Calculated properties

Formula; Space group; Theory; Remark; Result; expt.
Fe; P2/m; DFT-r2SCAN; -; "theoretical density 7.74 g/cm3; energy above the convex hull of competing phases 75 meV per atom; cohesive energy 4.59 eV per atom; DOS(E_F) 0.65 per eV per atom"; "Fe (Im-3m): cohesive energy 418 kJ/mol (heat of atomization); Fe (α (bcc), Im-3m): density 7.86 g/cm³"
Sc3C2; P2/m; DFT-r2SCAN; the magnetic order is undecided; "site magnetic moment (max.) 0.06 μB; magnetic polarization J 0.00 T; absolute spin polarisation at the Fermi level 0.00 %"; -
pseudobrookite-type Sc2TiO5; -; DFT-r2SCAN; -; "high-frequency dielectric constant 4.44; lowest optical phonon frequency ω_opt(Γ) 103 cm^-1; highest Γ-point phonon frequency including LO–TO splitting 862 cm^-1"; -
Sr2TaMoO6; I4/m; r2SCAN+U; -; computed minimum direct band gap 2.63 eV; -
K4BaO(CN2)2; C2/m; DFT-r2SCAN; -; magnetization M 0.00 μB/atom; -
(10-11)-oriented HfWN2 surface; P6_3/mmc; DFT-r2SCAN; -; surface energy 1.59 J/m2; -
Ag2MgSn3Se4S4; C2/m; DFT-r2SCAN; -; incompressibility 59 GPa; -
CsCdAs; P6_3/mmc; DFT-r2SCAN; -; incompressibility 28 GPa; -
(111)-oriented LaDyAl2O6 surface; Pmn2_1; DFT-r2SCAN; -; surface energy 1.70 J/m2; -
B-Nb2O5; -; DFT-r2SCAN; -; "elongation of the equilibrium crystal shape 1.33; flatness of the minimum-surface-energy crystal shape 1.08; fractional area of the dominant set of symmetry-equivalent faces on the Wulff polyhedron 33 %; average surface energy of the equilibrium crystal shape 0.88 J/m2; E_f of a 5 nm nanoparticle -2.801 eV per atom; equilibrium morphology sphericity 0.90"; -
TiPt2Zn; P4/mmm; DFT-r2SCAN; -; "theoretical density 14.02 g/cm3; energy above the convex hull of competing phases 165 meV per atom; cohesive energy 5.12 eV per atom; DOS(E_F) 0.50 per eV per atom"; -
Gd4IrTe3; R-3m; r2SCAN+rVV10; -; "theoretical density 8.78 g/cm3; energy above the convex hull of competing phases 59 meV per atom; cohesive energy 5.42 eV per atom; DOS(E_F) 0.55 per eV per atom"; -
Ba4Sb2Te; I-42d; r2SCANh; -; computed VBM–CBM gap 1.79 eV; -
Tl2ThBr6; C2/c; HSEsol; -; volume 31.6 Å³ per atom; -
Mg5PtV12O36; P-1; DFT-r2SCAN; -; ion-clamped dielectric constant (r²SCAN) 5.46; -
YRh3O6; P2_12_12_1; DFT-HSE06; -; computed VBM–CBM gap 2.75 eV; -